DFT results

GGA-PBEsol gives a (11-20)-oriented BaNiCu2 surface (space group R-3m) (8.3-Å-thick slab) a theoretical bandgap of 0.00 eV.
TM gives the (11-20) surface of YCuSi (space group P-6m2) (8.1 Å film) (remark: doubtful: it includes the strain energy of another functional's geometry) a surface energy γ of 1.84 J m⁻².
r²SCAN gives a (10-10)-oriented β-Nb2C surface (10.9-Å-thick slab) a vacuum work function of 3.52 eV.
r²SCAN predicts that the (010) surface of CaTi2WO8 (space group C2/m) (9.6 Å film) has a surface energy γ of 1.00 J m⁻².